Simulation summary

At the hybrid DFT (HSE06) level, ordered Zr$_{0.5}$Ti$_{0.5}$B$_{2}$ (space group P6/mmm) (2 + 2 superlattice) shows a D(E) averaged from about 0.4 eV below to about 0.4 eV above E$_{F}$ of 0.098 states/eV per atom.